{"formula": "Ge3 Ni1 Y2", "sg": "P6/mmm", "xc": "SCAN+rVV10", "near-Fermi-level density of states (DOS, window half-width ≈ 0.4 eV) [states/eV per atom]": 0.351}
{"formula": "Nb4AlC3", "sg": "P63/mmc", "xc": "DFT-PBEsol", "near-Fermi-level density of states (DOS, window half-width ≈ 0.4 eV) [states/eV per atom]": 0.309}
{"formula": "Ca2AgIn8", "sg": "P4/mmm", "case": "neutral Ag vacancy, 44-atom cell", "xc": "HSE12", "near-Fermi-level density of states (DOS, window half-width ≈ 0.4 eV) [states/eV per atom]": 0.360}
{"formula": "B6C", "sg": "R-3m", "case": "Ga substituting for B (next to 1 C), 1 in 48", "xc": "SCAN+rVV10", "near-Fermi-level density of states (DOS, window half-width ≈ 0.4 eV) [states/eV per atom]": 0.124}
{"formula": "Pd4 Zr3", "sg": "R-3", "case": "zinc substituting for palladium (ZnPd) (site 2 of 3), substituted fraction x = 1/16", "xc": "DFT-PBEsol", "near-Fermi-level density of states (DOS, window half-width ≈ 0.4 eV) [states/eV per atom]": 0.799}
{"formula": "Sc5Pt4Sn", "sg": "P4/mmm", "case": "Ti substituting for Sc (site 3 of 3), 1 in 20", "xc": "DFT-r2SCAN", "near-Fermi-level density of states (DOS, window half-width ≈ 0.4 eV) [states/eV per atom]": 0.655}
{"formula": "ReAu5", "sg": "Amm2", "xc": "DFT-HSE06", "near-Fermi-level density of states (DOS, window half-width ≈ 0.4 eV) [states/eV per atom]": 0.370, "electron spin polarization in an energy window around EF [%]": -8.24, "largest local spin magnetic moment μ_spin [μB]": 2.610}
{"formula": "Ca2 Ga4 Ir1 Pd3", "sg": "C222", "xc": "HSEsol", "near-Fermi-level density of states (DOS, window half-width ≈ 0.4 eV) [states/eV per atom]": 0.330}
{"formula": "C1 Cr1 Mo1", "sg": "P3m1", "case": "neutral chromium self-interstitial (Cr_i), supercell size: 27 atoms", "xc": "DFT-HSE06", "near-Fermi-level density of states (DOS, window half-width ≈ 0.4 eV) [states/eV per atom]": 0.519}
{"formula": "Ba1 Si1 Zn1", "sg": "P63/mmc", "case": "gallium substituting for silicon (GaSi), 12.5% Ga-doped", "xc": "DFT-PBEsol", "near-Fermi-level density of states (DOS, window half-width ≈ 0.4 eV) [states/eV per atom]": 0.512}
{"formula": "C14 TiZn2", "sg": "P63/mmc", "xc": "BLYP", "near-Fermi-level density of states (DOS, window half-width ≈ 0.4 eV) [states/eV per atom]": 0.733, "electron spin polarization in an energy window around EF [%]": -14.33, "largest local spin magnetic moment μ_spin [μB]": 1.041}
{"formula": "Ta8Ag3Au", "sg": "P1", "xc": "DFT-r2SCAN", "near-Fermi-level density of states (DOS, window half-width ≈ 0.4 eV) [states/eV per atom]": 0.771, "ΔH_mix relative to Ta2Au (C2/m) and Ta2Ag (C2/m) [meV/atom]": -1.778}